| Formula | Symmetry | Method | Volume [Å^3/atom] |
|---|---|---|---|
| monoclinic AgBS₂ | P2₁ | DFT (PBEsol) | 17.8 |
| Sc2HfAu2 | P-3m1 | HSEsol | 21.5 |